Crystal & Space group & Theory & (e$_{31}$,f²/ε)_max [GPa] & Hydrostatic piezoelectric coefficient d$_{h}$ [pC/N] & Largest shear piezoelectric strain constant [pC/N] & Largest squared coupling factor of the thickness-shear mode [%] \\
\hline
Ca$_{2}$ScNbO$_{6}$ & C2/m & a symmetry test for piezoelectricity & 0.0 & 0.0 & 0.0 & 0.0 \\